At the HSE06 level, the (La$_{\mathrm{Hf}}$–H$_{\mathrm{i}}$) defect complex in ordered Hf$_{0.5}$Zr$_{0.5}$O$_2$ [Pc, no. 7] (polar orthorhombic phase, Hf and Zr in alternate (001) planes, charge -1, spin 1/2, about C1 symmetry, nucleus: O with 1 H at 1.02 Å, 1 Hf at 2.09 Å, 1 Zr at 2.22 Å and 1 La at 2.48 Å, 3.51 Å from the atom with the most spin) (remark: this charge is never the stable one) shows a net p spin on the atom (in its PAW sphere) of 0.053 electrons.
According to HSE06, the (Cl$_{\mathrm{O}}$–Ge$_{\mathrm{Al}}$) defect complex in sapphire (Al$_2$O$_3$) (charge +1, spin 1/2, about C1 symmetry, nucleus: O with 3 Al at 1.83 to 1.97 Å and 1 Ge at 2.01 Å, 2.01 Å from the atom with the most spin) (remark: this charge is never the stable one) has a net p spin on the atom (in its PAW sphere) of 0.104 electrons.
According to HSE06, the (F$_{\mathrm{O}}$–N$_{\mathrm{O}}$) defect complex in bixbyite Y$_2$O$_3$ (charge +1, spin 1/2, about C1 symmetry, nucleus: O with 4 Y at 2.21 to 2.34 Å, 4.64 Å from the atom with the most spin) has a net p spin on the atom (in its PAW sphere) of 0.012 electrons.
According to HSE06, the (Al$_{\mathrm{Si}}$–Na$_{\mathrm{i}}$) defect complex in α-quartz SiO$_2$ [P3$_2$21, no. 154] (charge +1, spin 1/2, about C1 symmetry, nucleus: O with 1 Si at 1.68 Å and 1 Al at 1.81 Å, with the most spin) (remark: HSE06, which gave the structure, may spread the hole too far) has a net p spin on the atom (in its PAW sphere) of 0.532 electrons.
According to HSE06, Mg on Hf's site next to a vacancy of O in HfO2 [Pca21] (charge -1, spin 1/2, on the O site with 3 Hf at a mean 2.10 Å, about C1 symmetry, nucleus: O with 4 Hf at 2.06 to 2.25 Å, 5.46 Å from the atom with the most spin) (remark: the electron may be partly the host's own) has a net p spin on the atom (in its PAW sphere) of 0.007 electrons.
At the HSE06 level, a Bi$_{\mathrm{Hf}}$ center in HfSiO$_4$ [I4$_1$/amd, no. 141] (charge 0, spin 1/2, about D2d symmetry, nucleus: O with 1 Si at 1.63 Å, 1 Hf at 2.12 Å and 1 Bi at 2.35 Å, 2.35 Å from the atom with the most spin, mean of 4 alike) shows a net p spin on the atom (in its PAW sphere) of 0.052 electrons.
According to HSE06, the (Mg$_{\mathrm{B}}$–O$_{\mathrm{N}}$) defect complex in h-BN (at the measured lattice, charge -1, spin 1/2, about Cs symmetry, nucleus: N with 3 B at 1.43 to 1.48 Å, 1.48 Å from the atom with the most spin, mean of 2 alike) has a net p spin on the atom (in its PAW sphere) of 0.015 electrons.
According to HSE06, the (Ag$_{\mathrm{Zn}}$–Si$_{\mathrm{Zn}}$) defect complex in wurtzite ZnO (charge +2, spin 1/2, about C1 symmetry, nucleus: O with 3 Zn at 1.95 to 1.98 Å and 1 Ag at 2.06 Å, 2.06 Å from the atom with the most spin) has a net p spin on the atom (in its PAW sphere) of 0.132 electrons.
At the HSE06 level, the (Nb$_{\mathrm{Zr}}$–Si$_{\mathrm{Zr}}$) defect complex in monoclinic ZrO$_2$ (charge -1, spin 1, about C1 symmetry, nucleus: O with 1 Si at 1.69 Å, 1 Zr at 2.16 Å and 1 Nb at 2.26 Å, 2.26 Å from the atom with the most spin) shows a net p spin on the atom (in its PAW sphere) of 0.004 electrons.
At the HSE06 level, Co on Ti's site in tetragonal SrTiO3 [I4/mcm] (charge +1, spin 1, about C1 symmetry, nucleus: O with 1 Ti at 1.88 Å, 1 Co at 1.99 Å and 3 Sr at 2.68 to 2.77 Å, 1.99 Å from the atom with the most spin) (remark: a lower, rearranged state exists; some of the distortion may be the host's own) shows a net p spin on the atom (in its PAW sphere) of -0.016 electrons.
At the HSE06 level, the (B$_{\mathrm{Ga}}$–Ga$_{\mathrm{i}}$) defect complex in wurtzite GaN (charge 0, spin 1/2, about Cs symmetry, nucleus: N with 4 Ga at 1.91 to 1.98 Å, 2.66 Å from the atom with the most spin, mean of 2 alike) shows a net p spin on the atom (in its PAW sphere) of 0.006 electrons.
At the HSE06 level, an Au$_{\mathrm{Ge}}$ center in rutile GeO$_2$ (charge 0, spin 1/2, about C2h symmetry, nucleus: O with 2 Ge at 1.86 Å and 1 Au at 1.98 Å, 1.98 Å from the atom with the most spin, mean of 2 alike) shows a net p spin on the atom (in its PAW sphere) of 0.036 electrons.
According to HSE06, Ga on Ti's site next to Ga on Ti's site in rutile TiO2 [P42/mnm] (charge -1, spin 1/2, about C2 symmetry, nucleus: O with 2 Ga at 2.04 Å and 1 Ti at 2.16 Å, with the most spin) (remark: this charge is never the stable one) has a net p spin on the atom (in its PAW sphere) of 0.718 electrons.